| Crystal | Symmetry | Theory | Result |
|---|---|---|---|
| monoclinic magnesium cadmium sulfide (Mg5CdS6) | C2/m | r²SCAN shifted to the HSE06 gap | refractive index n (λ → ∞) 2.30; high-frequency relative permittivity 5.28; index of refraction n for 589 nm light 2.38; birefringence in the long-wavelength limit 0.003; birefringence at 589 nm 0.004; Abbe number 22 |
| Ba3In2 | P43212 | r2SCAN meta-GGA | distance between nearest indium atoms 2.91 Å; distance between the nearest barium and indium atoms 3.53 Å; distance between nearest barium atoms 3.78 Å |